trigonal TlRuTeO6 (space group P312) by r²SCAN → ΔE to next VB (same spin) 0.04 eV
cubic calcium cadmium nitride (Ca3CdN) (space group Pm-3m) by r²SCAN → ΔE to next VB (same spin) 0.00 eV